1. MoN in Pnma, Pt migration by the vacancy mechanism, on Mo's site, paired with a vacancy of Mo, axes b < c < a: DFT-r2SCAN (remark: not checked against measurements; the perfect host can distort, which makes this less sure; a structure wasn't relaxed in its final electronic state; activation energies built on it missed their lab check) diffusion barrier along [010] 2.88 eV, upper bound on Em for in-plane migration in (100) 3.26 eV, upper bound on the 3D migration barrier 3.36 eV